- LaPdAuGe2 (P4/nmm, No. 129): DFT-r2SCAN n(La 5d) per atom summed over filled states 2.1, centre of gravity of the occupied La 5d states with respect to the Fermi energy -2.58 eV, n(La 4f) per atom summed over filled states 0.2, centre of gravity of the occupied La 4f states with respect to the Fermi energy -1.86 eV, n(Pd 4d) per atom summed over filled states 9.2, centre of gravity of the occupied Pd 4d states with respect to the Fermi energy -3.89 eV
- K7BaLu2B15O30 (R32, No. 155): DFT-r2SCAN n(Lu 4f) per atom summed over filled states 14, band center ε_4f − E_VBM of occupied Lu states -1.24 eV, n(B 2p) per atom summed over filled states 1.1, band center ε_2p − E_VBM of occupied B states -4.66 eV, n(O 2p) per atom summed over filled states 5.0, band center ε_2p − E_VBM of occupied O states -2.62 eV
- Ba6Sb2NSe (P21/c): r²SCAN+rVV10 n(N 2p) per atom summed over filled states 4.8, centre of gravity of the occupied N 2p states with respect to the Fermi energy -1.93 eV, n(Se 4p) per atom summed over filled states 5.3, centre of gravity of the occupied Se 4p states with respect to the Fermi energy -3.52 eV
- CaWO4 (I4_1/amd, No. 141): DFT-r2SCAN n(W 5d) per atom summed over filled states 3.2, band center ε_5d − E_VBM of occupied W states -3.31 eV, n(O 2p) per atom summed over filled states 4.9, band center ε_2p − E_VBM of occupied O states -1.72 eV
- YPdAg (Cmcm, No. 63): DFT-r2SCAN n(Y 4d) per atom summed over filled states 2.0, centre of gravity of the occupied Y 4d states with respect to the Fermi energy -2.38 eV, n(Pd 4d) per atom summed over filled states 9.3, centre of gravity of the occupied Pd 4d states with respect to the Fermi energy -3.19 eV, n(Ag 4d) per atom summed over filled states 9.8, centre of gravity of the occupied Ag 4d states with respect to the Fermi energy -5.07 eV
- ordered V2Ga0.5Al0.5 (P4/mmm, No. 123): DFT-r2SCAN n(V 3d) per atom summed over filled states 4.0, centre of gravity of the occupied V 3d states with respect to the Fermi energy -1.31 eV, n(Ga 4s) per atom summed over filled states 1.2, centre of gravity of the occupied Ga 4s states with respect to the Fermi energy -6.86 eV, n(Ga 4p) per atom summed over filled states 2.5, centre of gravity of the occupied Ga 4p states with respect to the Fermi energy -2.84 eV
- Y5CuS4 (C2/m, No. 12): DFT-r2SCAN n(Y 4d) per atom summed over filled states 2.2, n(Cu 3d) per atom summed over filled states 9.6, centre of gravity of the occupied Cu 3d states with respect to the Fermi energy -3.37 eV, n(S 3p) per atom summed over filled states 4.7, centre of gravity of the occupied S 3p states with respect to the Fermi energy -5.21 eV
- NaYSi2O6 (P21/c): DFT-r2SCAN n(Y 4d) per atom summed over filled states 1.1, band center ε_4d − E_VBM of occupied Y states -2.39 eV, n(Si 3p) per atom summed over filled states 0.9, band center ε_3p − E_VBM of occupied Si states -3.93 eV, n(O 2p) per atom summed over filled states 5.1, band center ε_2p − E_VBM of occupied O states -2.11 eV
- Ti6Ga2As (P-62m, No. 189): DFT-r2SCAN n(Ti 3d) per atom summed over filled states 2.9, centre of gravity of the occupied Ti 3d states with respect to the Fermi energy -1.25 eV, n(Ga 4s) per atom summed over filled states 1.2, centre of gravity of the occupied Ga 4s states with respect to the Fermi energy -6.62 eV, n(Ga 4p) per atom summed over filled states 2.7, centre of gravity of the occupied Ga 4p states with respect to the Fermi energy -2.16 eV
- LiAl2(OH)6Br (P6_3/mcm, No. 193): r²SCAN+rVV10 n(Al 3p) per atom summed over filled states 0.7, band center ε_3p − E_VBM of occupied Al states -4.54 eV, n(O 2p) per atom summed over filled states 5.1, band center ε_2p − E_VBM of occupied O states -3.36 eV, n(H 1s) per atom summed over filled states 0.3, band center ε_1s − E_VBM of occupied H states -6.18 eV
- Lu2Si2O7 (P-1, No. 2): DFT-r2SCAN n(O 2p) per atom summed over filled states 5.1, band center ε_2p − E_VBM of occupied O states -2.86 eV
- Li2AgVS4 (P-42m, No. 111): r²SCAN+rVV10 n(Ag 4d) per atom summed over filled states 9.7, band center ε_4d − E_VBM of occupied Ag states -3.45 eV, n(V 3d) per atom summed over filled states 3.8, band center ε_3d − E_VBM of occupied V states -2.65 eV, n(S 3p) per atom summed over filled states 4.8, band center ε_3p − E_VBM of occupied S states -2.31 eV
- BiCdF6 (P-31c, No. 163): DFT-r2SCAN n(F 2p) per atom summed over filled states 5.6, band center ε_2p − E_VBM of occupied F states -3.59 eV
- CuAmW2O8 (P-1, No. 2): DFT-r2SCAN n(Cu 3d) per atom summed over filled states 9.7, band center ε_3d − E_VBM of occupied Cu states -0.89 eV, n(Am 6d) per atom summed over filled states 1.1, band center ε_6d − E_VBM of occupied Am states -5.46 eV, n(Am 5f) per atom summed over filled states 6.2, band center ε_5f − E_VBM of occupied Am states -1.04 eV
- RbKMnS3 (P-1, No. 2): r²SCAN+rVV10 n(Rb 4p) per atom summed over filled states 6.0, band center ε_4p − E_VBM of occupied Rb states -10.57 eV, n(K 3p) per atom summed over filled states 6.0, band center ε_3p − E_VBM of occupied K states -13.34 eV, n(Mn 3d) per atom summed over filled states 5.5, band center ε_3d − E_VBM of occupied Mn states -2.93 eV
- LaCuAuGa2 (Imm2, No. 44): DFT-r2SCAN n(La 5d) per atom summed over filled states 2.2, centre of gravity of the occupied La 5d states with respect to the Fermi energy -2.36 eV, n(La 4f) per atom summed over filled states 0.2, centre of gravity of the occupied La 4f states with respect to the Fermi energy -1.83 eV, n(Cu 3d) per atom summed over filled states 9.7, centre of gravity of the occupied Cu 3d states with respect to the Fermi energy -3.02 eV
- Sr2Ni4ZnGe3 (P-4m2, No. 115): DFT-r2SCAN n(Ge 4p) per atom summed over filled states 3.4, centre of gravity of the occupied Ge 4p states with respect to the Fermi energy -2.99 eV
- Rh2HfGe (Cmcm): DFT-r2SCAN n(Ge 4p) per atom summed over filled states 2.8, centre of gravity of the occupied Ge 4p states with respect to the Fermi energy -4.20 eV
- IrPtGe4 (I4_1/amd, No. 141): DFT-r2SCAN n(Ir 5d) per atom summed over filled states 8.1, centre of gravity of the occupied Ir 5d states with respect to the Fermi energy -3.43 eV, n(Pt 5d) per atom summed over filled states 8.9, centre of gravity of the occupied Pt 5d states with respect to the Fermi energy -4.41 eV, n(Ge 4s) per atom summed over filled states 1.5, centre of gravity of the occupied Ge 4s states with respect to the Fermi energy -8.93 eV
- YPd2Ga3 (P6/mmm, No. 191): DFT-r2SCAN n(Ga 4p) per atom summed over filled states 2.3, centre of gravity of the occupied Ga 4p states with respect to the Fermi energy -3.62 eV
- Sc2ZnGa3 (Fmmm): DFT-r2SCAN n(Sc 3d) per atom summed over filled states 2.0, centre of gravity of the occupied Sc 3d states with respect to the Fermi energy -1.81 eV, n(Zn 3d) per atom summed over filled states 9.9, centre of gravity of the occupied Zn 3d states with respect to the Fermi energy -7.76 eV, n(Ga 4s) per atom summed over filled states 1.1, centre of gravity of the occupied Ga 4s states with respect to the Fermi energy -7.22 eV
- Ca2SnGeN4 (Pmn2_1, No. 31): DFT-r2SCAN n(Sn 5s) per atom summed over filled states 1.0, band center ε_5s − E_VBM of occupied Sn states -7.89 eV, n(Sn 5p) per atom summed over filled states 1.3, band center ε_5p − E_VBM of occupied Sn states -3.02 eV, n(Ge 4s) per atom summed over filled states 1.0, band center ε_4s − E_VBM of occupied Ge states -9.98 eV
- Hf2Ni2SnGe (Pm, No. 6): DFT-r2SCAN n(Sn 5p) per atom summed over filled states 3.1, band center ε_5p − E_VBM of occupied Sn states -2.76 eV, n(Ge 4s) per atom summed over filled states 1.4, band center ε_4s − E_VBM of occupied Ge states -8.86 eV, n(Ge 4p) per atom summed over filled states 3.2, band center ε_4p − E_VBM of occupied Ge states -2.85 eV
- C11H13BrO (P2_1, No. 4): r²SCAN+rVV10 n(Br 4p) per atom summed over filled states 5.0, band center ε_4p − E_VBM of occupied Br states -2.25 eV
- Zr8O2N (P-3m1, No. 164): DFT-r2SCAN n(Zr 4d) per atom summed over filled states 2.8, centre of gravity of the occupied Zr 4d states with respect to the Fermi energy -1.85 eV, n(O 2p) per atom summed over filled states 4.8, centre of gravity of the occupied O 2p states with respect to the Fermi energy -6.87 eV, n(N 2p) per atom summed over filled states 4.1, centre of gravity of the occupied N 2p states with respect to the Fermi energy -4.93 eV
- KSb3O5 (P2_1/c, No. 14): DFT-r2SCAN n(O 2p) per atom summed over filled states 5.0, band center ε_2p − E_VBM of occupied O states -2.94 eV
- LiMg3(PO4)(P2O7) (Pnma, No. 62): DFT-r2SCAN n(P 3p) per atom summed over filled states 1.1, band center ε_3p − E_VBM of occupied P states -4.98 eV, n(O 2p) per atom summed over filled states 5.2, band center ε_2p − E_VBM of occupied O states -2.67 eV
- NbV2Mo3 (P4/mmm, No. 123): DFT-r2SCAN n(Nb 4d) per atom summed over filled states 4.2, centre of gravity of the occupied Nb 4d states with respect to the Fermi energy -2.22 eV, n(V 3d) per atom summed over filled states 3.8, centre of gravity of the occupied V 3d states with respect to the Fermi energy -1.57 eV, n(Mo 4d) per atom summed over filled states 5.3, centre of gravity of the occupied Mo 4d states with respect to the Fermi energy -2.10 eV
- PdAgAu2 (P4/mmm, No. 123): DFT-r2SCAN n(Pd 4d) per atom summed over filled states 9.5, centre of gravity of the occupied Pd 4d states with respect to the Fermi energy -2.04 eV, n(Ag 4d) per atom summed over filled states 9.9, centre of gravity of the occupied Ag 4d states with respect to the Fermi energy -4.37 eV, n(Au 5d) per atom summed over filled states 9.8, centre of gravity of the occupied Au 5d states with respect to the Fermi energy -4.12 eV
- ScNiPtZn (I-4m2): DFT-r2SCAN n(Sc 3d) per atom summed over filled states 2.1, centre of gravity of the occupied Sc 3d states with respect to the Fermi energy -2.81 eV, n(Ni 3d) per atom summed over filled states 8.9, centre of gravity of the occupied Ni 3d states with respect to the Fermi energy -1.83 eV, n(Pt 5d) per atom summed over filled states 9.1, centre of gravity of the occupied Pt 5d states with respect to the Fermi energy -3.92 eV
- Sc3TiGa4 (Pmma, No. 51): DFT-r2SCAN n(Ga 4p) per atom summed over filled states 2.4, centre of gravity of the occupied Ga 4p states with respect to the Fermi energy -2.88 eV
- La3Pd4Sb4 (Immm): DFT-r2SCAN n(Sb 5s) per atom summed over filled states 1.5, centre of gravity of the occupied Sb 5s states with respect to the Fermi energy -9.99 eV, n(Sb 5p) per atom summed over filled states 3.5, centre of gravity of the occupied Sb 5p states with respect to the Fermi energy -3.26 eV